{"compound": "amorphous SiO2 surface at a coverage of 4.1 OH per nm²", "system": "surface O atom (bonded to Si, and to Si of the adsorbate; 0.5 Å below the adsorbate-free surface's top heavy atom) beside the adsorbed product of the step O-H* + SiH3(NSi2H6) → O-SiH2(NSi2H6)* + H2, coverage = 0.69/nm2", "method": "HSE06 ΔSCF on r²SCAN+rVV10 geometries", "remark": "its lab check passed, but had no case like this; one small patch, and a learned potential made the glass; the surface is metastable, as it has a lower form; the product may have lower forms", "O 1s BE (vs. E_vac of the adsorbate-free surface, one-point calibration to experiment) [eV]": 537.94, "O 1s binding energy shift relative to the substrate peak [eV]": -0.23}
{"compound": "Mo(110) slab with a p(2×1) array of O adatoms in threefold-coordinated hollows (½ monolayer)", "system": "surface O atom (bonded to H and 3 Mo; 0.2 Å above the adsorbate-free surface's top heavy atom) beside reacted hexafluoroacetylacetone (enol) (split into C5HF6O2 (on Mo) and H (on O)), coverage = 0.89/nm2", "method": "PBEsol ΔSCF on r²SCAN+rVV10 geometries", "remark": "its lab check passed, but had no case like this; other products may be lower", "O 1s core-level binding energy (CLBE, Fermi-level reference, aligned to one measured peak) [eV]": 532.46}
{"compound": "bare (-111) surface of monoclinic HfO2", "system": "surface O atom (bonded to 3 Hf, and to Zn of the adsorbate; 0.6 Å below the adsorbate-free surface's top heavy atom) beside intact adsorbed ZnEt2, coverage = 0.76/nm2", "method": "r²SCAN ΔSCF on r²SCAN+rVV10 geometries", "remark": "its lab check passed, but had no case like this", "O 1s BE (vs. E_vac of the adsorbate-free surface, one-point calibration to experiment) [eV]": 535.18, "O 1s binding energy shift relative to the substrate peak [eV]": -0.31, "O 1s XPS shift due to initial-state effects, measured from the substrate's own peak [eV]": -0.25, "screening component of the substrate-referenced oxygen 1s binding-energy shift [eV]": -0.06}
{"compound": "surface-hydroxylated m-ZrO2(-111) (4.5 OH_br/nm²)", "system": "surface O atom (bonded to 2 H and Zr; donating an H bond to F; 0.9 Å above the adsorbate-free surface's top heavy atom) beside reacted HF (split into F (on Zr) and H (on O)), coverage = 0.75/nm2", "method": "r²SCAN ΔSCF on r²SCAN+rVV10 geometries", "remark": "its lab check passed, but had no case like this; other products may be lower", "O 1s BE (vs. E_vac of the adsorbate-free surface, one-point calibration to experiment) [eV]": 538.35, "O 1s binding energy shift relative to the substrate peak [eV]": 3.69, "O 1s XPS shift due to initial-state effects, measured from the substrate's own peak [eV]": 1.59, "screening component of the substrate-referenced oxygen 1s binding-energy shift [eV]": 2.10}
{"compound": "bare α-Al2O3(0001)", "system": "O atom (bonded to N, and to Al of the surface) of intact adsorbed N2O, coverage 0.73 per nm²", "method": "HSE06 ΔSCF on r²SCAN+rVV10 geometries", "remark": "less sure, as electrons probably drifted into a level that the hole pulls down", "O 1s BE (vs. E_vac of the adsorbate-free surface, one-point calibration to experiment) [eV]": 541.78, "O 1s binding energy shift relative to the substrate peak [eV]": 6.55}
{"compound": "Ir(111), with a quarter layer of O in fcc hollows (2×2)", "system": "surface O atom (bonded to 3 Ir; level with the surface's top heavy atom; one of 4 alike)", "method": "r²SCAN ΔSCF on r²SCAN+rVV10 geometries", "O 1s core-level binding energy (CLBE, Fermi-level reference, aligned to one measured peak) [eV]": 530.22}
{"compound": "clean RuAl(110) surface", "system": "O atom (bonded to C; one of 2 alike) of intact adsorbed W(CO)6, coverage = 1.00/nm2", "method": "RPBE ΔSCF on r²SCAN+rVV10 geometries", "remark": "its lab check passed, but had no case like this; at best metastable, as a reacted form is lower; a charge-transfer final state, so the main line may lie higher", "O 1s core-level binding energy (CLBE, Fermi-level reference, aligned to one measured peak) [eV]": 532.36}
{"compound": "amorphous SiO2 between Mo(110) electrodes with 1.8 more O per nm²", "system": "O atom (bonded to 3 Mo at 2.00 to 2.10 Å; 1.2 Å outside the electrode's outer plane) in a stack", "method": "r²SCAN ΔSCF", "remark": "atoms' shifts narrowly missed their lab check; one small model of the interface; the stack has a lower, rebuilt form; the oxide's binding energies are probably too high", "O 1s core-electron binding energy (CEBE) from the Fermi level, with one-line calibration to experiment [eV]": 530.19}